Task: estimate the GGA-PBEsol result for a neutral Hf vacancy in HfTiMnRh (P4mm) (32-atom cell).
Answer: density of states within about 0.4 eV of the Fermi level 0.712 states/eV per atom, spin polarisation near the Fermi level -13.11 %, net spin moment of the cell 1.223 μB and largest spin moment on one atom 0.235 μB

Task: estimate the optB86b-vdW result for a neutral ruthenium antisite on the bismuth site (RuBi) in Zr6RuBi2 (P31m) (27-atom cell).
Answer: density of states within about 0.4 eV of the Fermi level 1.014 states/eV per atom

Task: estimate the GGA-PBEsol result for a substitutional indium impurity at the gallium site (InGa) (12-fold site) in IrGa2 (P-62m) (1 in 18).
Answer: density of states within about 0.4 eV of the Fermi level 0.316 states/eV per atom

Task: estimate the HSE result for a substitutional palladium impurity at the chromium site (PdCr) in Cu3Au-type CrPt3 (1 in 8).
Answer: density of states within about 0.4 eV of the Fermi level 0.840 states/eV per atom, spin polarisation near the Fermi level 21.30 %, net spin moment of the cell 25.28 μB and largest spin moment on one atom 3.516 μB

Task: estimate the r²SCAN result for a neutral Nb vacancy (site 2 of 4) in Nb6WIr (Amm2) (32-atom cell).
Answer: density of states within about 0.4 eV of the Fermi level 0.697 states/eV per atom

Task: estimate the v2-sregTM result for a neutral missing selenium atom (VSe) in PtBi2Se (R-3m) (28-atom cell).
Answer: density of states within about 0.4 eV of the Fermi level 0.501 states/eV per atom

Task: estimate the HSE result for C substituting for B in Pd2B (Pnnm) (1 in 8).
Answer: density of states within about 0.4 eV of the Fermi level 0.211 states/eV per atom

Q: What does GGA-PBEsol give for LaPd4Al3 (C2/m)?
A: The density of states within about 0.4 eV of the Fermi level is 0.485 states/eV per atom.

Task: estimate the GGA-PBEsol result for V substituting for Zr (site 1 of 2) in ZrCo3B2 (R-3m) (1 in 6).
Answer: density of states within about 0.4 eV of the Fermi level 0.562 states/eV per atom, spin polarisation near the Fermi level -1.35 %, net spin moment of the cell 0.779 μB and largest spin moment on one atom 0.771 μB

Task: estimate the vdW-DF-C09 result for Nb2IrRh (P4/mmm).
Answer: density of states within about 0.4 eV of the Fermi level 0.836 states/eV per atom

Q: What does HISS give for VPd2 (C2/m)?
A: The density of states within about 0.4 eV of the Fermi level is 0.602 states/eV per atom.

Q: What does r²SCAN give for Co3Ga2Ge2 (C2/m)?
A: The density of states within about 0.4 eV of the Fermi level is 0.520 states/eV per atom.

Task: estimate the rVV10 result for Mg3Ir2ZnSi2 (P3m1).
Answer: density of states within about 0.4 eV of the Fermi level 0.259 states/eV per atom

Task: estimate the r²SCAN result for a substitutional cadmium impurity at the bismuth site (Cd_Bi) in Hf6VBi2 (P31m) (1 in 6).
Answer: density of states within about 0.4 eV of the Fermi level 0.738 states/eV per atom

Q: What does HSE give for a neutral Ru-on-Zr antisite in Zr4Ru (I4/m) (25-atom cell)?
A: The density of states within about 0.4 eV of the Fermi level is 0.748 states/eV per atom.

Task: estimate the HSE06+D3(BJ) result for a neutral missing arsenic atom (VAs) in AsP (P3m1) (36-atom cell).
Answer: density of states within about 0.4 eV of the Fermi level 0.179 states/eV per atom

Task: estimate the GGA-PBEsol result for a neutral missing zirconium atom (VZr) in Zr2MoSi6 (C222) (36-atom cell).
Answer: density of states within about 0.4 eV of the Fermi level 0.349 states/eV per atom

Task: estimate the HSE result for a substitutional molybdenum impurity at the zirconium site (MoZr) in Al4Zr2C5 (R-3m) (1 in 6).
Answer: density of states within about 0.4 eV of the Fermi level 0.135 states/eV per atom

Q: What does WC give for F substituting for C (next to 2 Hf and 4 Ta) in HfTa4C5 (I4/m) (1 in 15)?
A: The density of states within about 0.4 eV of the Fermi level is 0.328 states/eV per atom.

Task: estimate the GGA-PBEsol result for a substitutional cobalt impurity at the nickel site (CoNi) in delta-Al3Ni2 (1 in 18).
Answer: density of states within about 0.4 eV of the Fermi level 0.298 states/eV per atom

Q: What does r²SCAN+rVV10 give for a substitutional gallium impurity at the boron site (GaB) (site 1 of 3) in BaYB12 (P4/mmm) (1 in 24)?
A: The density of states within about 0.4 eV of the Fermi level is 0.073 states/eV per atom.

Task: estimate the vdW-DF-C09 result for a substitutional rhenium impurity at the silicon site (ReSi) in CaF2-type nickel disilicide (1 in 32).
Answer: density of states within about 0.4 eV of the Fermi level 0.332 states/eV per atom

Q: What does DFT-LDA give for Ga substituting for As in Ti2As (Pnma) (1 in 8)?
A: The density of states within about 0.4 eV of the Fermi level is 0.932 states/eV per atom.

Q: What does r²SCAN give for a substitutional gold impurity at the iridium site (AuIr) in ZrIr2Cu (P4/mmm) (25% Au)?
A: The density of states within about 0.4 eV of the Fermi level is 0.274 states/eV per atom.